First-principles data

Task: estimate the DFT (r2SCAN) result for a (010)-oriented surface of SnZrTe$_4$ in Cmc2$_1$, #36.
Answer: ionization potential 4.75 eV

Q: What does DFT (r2SCAN) give for a (10$\bar{1}$)-oriented surface of ZnMg$_5$O$_6$ in C2/m, #12?
A: The ionization potential is 5.04 eV.

Task: estimate the r2SCAN+rVV10 result for the (010) surface of In4Se3 in Pnnm.
Answer: ionization potential 5.13 eV

Q: What does DFT (r2SCAN) give for a (11$\bar{1}$)-oriented surface of MgSr$_2$Ge$_2$N$_2$ in P2$_1$/m, #11?
A: The ionization potential is 2.98 eV.

Task: estimate the DFT (r2SCAN) result for the (10-12) surface of YAlTeO6 in P-31c.
Answer: ionization potential 6.61 eV

Task: estimate the DFT (r2SCAN) result for a (110)-oriented surface of Zr$_2$MgO$_5$ in Cmcm, #63.
Answer: ionization potential 6.80 eV

Q: What does r2SCAN+rVV10 give for a (210)-oriented surface of SiSe in Pnma, #62?
A: The ionization potential is 5.45 eV.

Q: What does r2SCAN+rVV10 give for a (001)-oriented surface of BaGe$_2$O$_5$ in Cmce, #64?
A: The ionization potential is 5.06 eV.

Q: What does r2SCAN+D4 give for the (0001) surface of AlGeTe3 in P-31m?
A: The ionization potential is 5.55 eV.

Q: What does DFT (r2SCAN) give for a (111)-oriented surface of B2 SrS?
A: The ionization potential is 3.89 eV.

Task: estimate the r2SCAN+rVV10 result for a (010)-oriented surface of SnO in Cmcm, #63.
Answer: ionization potential 5.20 eV
Experimentally, SnO (P4/nmm) has an ionisation energy of 4.65 eV (film, p-type, measured in air, photoelectron spectroscopy in air).

Task: estimate the r2SCAN+rVV10 result for the (11-20) surface of CuPt-ordered Ga2AsP in R3m.
Answer: ionization potential 5.32 eV

Task: estimate the DFT (r2SCAN) result for a (11$\bar{2}$)-oriented surface of ZrGd$_2$O$_5$ in C2/c, #15.
Answer: ionization potential 6.22 eV

Q: What does r2SCAN+rVV10 give for a (010)-oriented surface of SnRbTe$_3$ in P$\bar{1}$, #2?
A: The ionization potential is 4.60 eV.

Q: What does r2SCAN+rVV10 give for a (0001)-oriented surface of InGeTe$_3$ in R$\bar{3}$, #148?
A: The ionization potential is 5.53 eV.

Task: estimate the r2SCAN+U result for a (0001)-oriented surface of Mn$_3$Tl$_2$F$_8$ in R$\bar{3}$m, #166.
Answer: ionization potential 4.93 eV

Q: What does r2SCAN+U give for a (010)-oriented surface of BaCr$_2$P$_4$O$_{14}$ in P$\bar{1}$, #2?
A: The ionization potential is 5.92 eV.

Q: What does r2SCAN+rVV10 give for a (100)-oriented surface of Sn$_2$Sr$_5$As$_6$ in Pbam, #55?
A: The ionization potential is 3.00 eV.

Task: estimate the DFT (r2SCAN) result for the (010) surface of Y3ScS6 in Pnnm.
Answer: ionization potential 4.56 eV

Task: estimate the DFT (r2SCAN) result for a (10$\bar{1}$)-oriented surface of alpha-SrSiO$_3$ in C2/c, #15.
Answer: ionization potential 6.49 eV

Q: What does DFT (r2SCAN) give for a (110)-oriented surface of Sn$_2$Ga$_2$Ca$_3$SiO$_{12}$ in I4$_1$/acd, #142?
A: The ionization potential is 5.51 eV.

Task: estimate the DFT (r2SCAN) result for a (114)-oriented surface of Mg$_4$TeSe$_2$S in P$\bar{4}$m2, #115.
Answer: ionization potential 6.00 eV

Task: estimate the DFT (r2SCAN) result for the (100) surface of CdAl4O7 in C2/c.
Answer: ionization potential 6.63 eV

Q: What does DFT (r2SCAN) give for the (001) surface of KYGeS4 in P21?
A: The ionization potential is 4.44 eV.

Q: What does r2SCAN+rVV10 give for a (10$\bar{1}$0)-oriented surface of PrNHCl in P6$_3$mc, #186 (remark: 4f levels left out)?
A: The ionization potential is 4.81 eV.

Task: estimate the DFT (r2SCAN) result for a (0001)-oriented surface of Ge$_2$Sb$_2$Se$_5$ in P$\bar{3}$m1, #164.
Answer: ionization potential 5.31 eV

Task: estimate the DFT (r2SCAN) result for a (001)-oriented surface of CaLi$_2$GeO$_4$ in I$\bar{4}$2m, #121.
Answer: ionization potential 5.32 eV

Q: What does DFT (r2SCAN) give for a (10$\bar{1}$4)-oriented surface of rhombohedral perovskite GaLaO$_3$?
A: The ionization potential is 6.43 eV.

Task: estimate the DFT (r2SCAN) result for a (01$\bar{1}$2)-oriented surface of 1:2 ordered perovskite Nb$_2$CoBa$_3$O$_9$.
Answer: ionization potential 4.19 eV

Q: What does DFT (r2SCAN) give for a (0001)-oriented surface of ScRbO$_2$ in P6$_3$/mmc, #194?
A: The ionization potential is 1.27 eV.

Task: estimate the DFT (r2SCAN) result for the (0001) surface of TlBaIO6 in P312.
Answer: ionization potential 4.65 eV

Q: What does DFT (r2SCAN) give for a (110)-oriented surface of pseudobrookite-type TiSc$_2$O$_5$?
A: The ionization potential is 6.44 eV.